{"formula": "free-standing (110) slab of polar orthorhombic (Pca21) ZrO₂ with 8 cation layers", "case": "P ∥ c, 3 × (O → 2 F) per face, 37 Å² cell", "xc": "r2SCAN+rVV10", "remark": "not checked against measurements; it may have no barrier to the lower form; only metastable; the k-mesh can miss a band edge", "ionisation energy on the higher-vacuum-level side [eV]": 9.74, "ionization energy (IE) on the side with the lower vacuum energy [eV]": 9.62, "electron affinity (EA) at the higher-vacuum-level face [eV]": 5.25, "electron affinity of the surface with the lower vacuum level [eV]": 5.12, "calculated band gap Eg (counting any surface states) [eV]": 4.5}
{"formula": "freestanding Hf₀.₅Zr₀.₅O₂ membrane with (111) faces and 2 cation layers, derived from the monoclinic P21/c polymorph", "case": "alternating planes of hafnium and zirconium, uptake of 4 H₂O per 49 Å² cell on each face", "xc": "one-shot HSE06 on r2SCAN+rVV10 orbitals and geometries", "remark": "this method missed its lab check; sensitive to the arrangement of H; the k-mesh can miss a band edge", "ionisation energy from the bulk band edge (face with the higher vacuum level) [eV]": 7.24, "ionisation energy from the bulk band edge (face with the lower vacuum level) [eV]": 7.08}
{"formula": "isolated slab with 8 metal-atom layers built from bulk P42/nmc HfO₂ in the (100) orientation", "case": "3 O replaced with 3 NH per face per 37 Å² surface unit cell, indices based on a 3.6 × 3.6 × 5.2 Å unit cell", "xc": "r2SCAN+rVV10", "remark": "the same calculation in HSE06 missed its lab check; it may have no barrier to the lower form; sensitive to the arrangement of H; only metastable; the k-mesh can miss a band edge", "ionization energy from the bulk VBM averaged over both surfaces [eV]": 5.44}